DD-PBE0 on HSE06 geometries predicts that a gallium–phosphorus divacancy in gallium monophosphide (GaP) (charge +2, spin 1, about Cs symmetry, nucleus: P with 3 Ga at 2.35 to 2.36 Å, with the most spin) has an atomic spin population (Voronoi partitioning) of 0.515 electrons.
PBEsol predicts that interstitial H at the Σ3 (111)[1-10] symmetric tilt grain boundary in CsCl-type NiAl (one solute atom per 0.57 nm²) (remark: not checked against measurements) has an E_seg at the most stable site, relative to a bulk NiAl interstitial site (negative = bound) of -0.61 eV.
harmonic transition-state theory on RPBE//rev-vdW-DF2 gives *CH2OH → *CH2 + *OH on β-Mo2N(001) (Mo/N-terminated) (remark: the program warned about an electronic state) a log10 of the forward rate constant in s⁻¹ at 200 °C of 7.5, a log10 of the forward rate constant in s⁻¹ at 300 °C of 8.5 and a log10 of the forward rate constant in s⁻¹ at 400 °C of 9.2.
ωB97X-D3(BJ) predicts that the gas-phase ligand exchange Ru(C2H5)Cp(CO)2 + SiCl4 → RuCpCl(CO)2 + SiCl3CH2CH3 has a ΔS_rxn at 298 K and 1 bar of 23.9 J/(mol K) and a vibrational zero-point term in ΔrH of -0.4 kJ mol⁻¹.
LDA gives the perovskite modification of CaTiO3 (P-1 phase, (110) film, biaxial strain of 0%) (remark: not checked against measurements) a strain energy relative to the unstrained cell of 3.7 meV per formula unit and a mean in-plane stress σ∥ (tension positive) of -0.2 GPa.
LAK predicts that scandium phosphide (Sc3P2) (Pnma) (structure optimized with r2SCAN, axes chosen so that c > a > b) has a resistivity–mean free path product for transport along a, constant-λ approximation of 58.5 ×10⁻¹⁶ Ω m², a product of bulk resistivity and electron mean free path for current along b, with constant mean free path of 16.3 ×10⁻¹⁶ Ω m², a resistivity–mean free path product for transport along c, constant-λ approximation of 58.7 ×10⁻¹⁶ Ω m² and a resistivity-mean free path product ρλ in the constant-λ approximation (from the orientationally averaged conductivity) of 31.5 ×10⁻¹⁶ Ω m².
transition-state theory on HSE06-D3(BJ)//r2SCAN+rVV10 predicts that (dimethylamino)trimethylsilane adsorbed on Si0.5Ge0.5(100)-(2×1), with one H on each dimer atom (1.22 nm² cell) (remark: not checked against measurements; one random arrangement of the alloy) has a log10 of the rate constant for non-dissociative desorption in s⁻¹ at 150 °C of 11.1, a log10 of the rate constant for non-dissociative desorption in s⁻¹ at 250 °C of 12.2 and a log10 of the rate constant for non-dissociative desorption in s⁻¹ at 350 °C of 12.9.
HSE06-D3(BJ)//r2SCAN+rVV10 gives Si2H6 adsorbed on non-crystalline Si3N4 with 4.3 surface NH2 and 4.3 surface NH per square nanometer (A = 1.16 nm² per cell) (remark: not checked against measurements; one patch of a glass that a learned potential made; the slab has a lower form) an adsorption energy of the intact molecule, negative when bound of -0.65 eV.
ωB97M-V/SMD//B3LYP-D4 predicts that the rupture of the Si–N linkage of SiF3-NHSiH3, a molecular model of silicon nitride, by HF together with H3PO4 in aqueous medium (3 extra explicit H2O, [preassociated etchant] = 1 M, associative mechanism) (remark: this method missed its lab check; rough, as its top isn't a saddle; ωB97M-V's Si-N barriers are far below those from measured etch rates) has a Gibbs free energy barrier at 25 °C (largest rise from the reactants or any preceding minimum, including off-path minima) of 54.6 kJ mol⁻¹ and a log10 of the pseudo-first-order Eyring rate constant per bond in s⁻¹ at 25 °C and 1 mol/L preassociated etchant of 3.2.
ωB97M-V//PBE0-D3(BJ) predicts that the gas-phase reaction Al(OMe)3 + H2O → Al(OH)(OMe)2 + MeOH (remark: not checked against measurements) has a reaction enthalpy ΔHr at T = 298 K of -2.6 kJ mol⁻¹, a reaction Gibbs free energy at 298 K and 1 bar of -8 kJ mol⁻¹, a reaction Gibbs free energy at 500 K and 1 bar of -14 kJ mol⁻¹ and a reaction Gibbs free energy at 700 K and 1 bar of -20 kJ mol⁻¹.
PBE0-D3(BJ) predicts that the gas-phase reaction Ru(dmpd)2 + H2 → Ru(dmpd)H + Hdmpd (dmpd: 2,4-dimethylpentadienyl) has a magnitude of the imaginary frequency at the transition state of 766 1/cm, a rTS(H-H, breaking) of 1.505 angstrom, a TS Ru-C bond distance (cleaving bond) of 2.211 angstrom, a forming C-H bond length in the transition state of 1.601 angstrom and a forming Ru-H bond length in the transition state of 1.603 angstrom.
r2SCAN gives β-zirconium monosilicide (Cmcm) (DFT-r2SCAN optimised structure, c0 < a0 < b0) an areal ballistic conductance for transport normal to the (001) plane of 0.346 ×10¹⁵ S/m², an areal ballistic conductance for transport normal to the (100) plane of 0.306 ×10¹⁵ S/m², an areal ballistic conductance for transport normal to the (010) plane of 0.299 ×10¹⁵ S/m², an areal ballistic conductance for transport normal to the (110) plane of 0.312 ×10¹⁵ S/m², an areal ballistic conductance for transport normal to the (101) plane of 0.305 ×10¹⁵ S/m² and an areal ballistic conductance for transport normal to the (011) plane of 0.349 ×10¹⁵ S/m².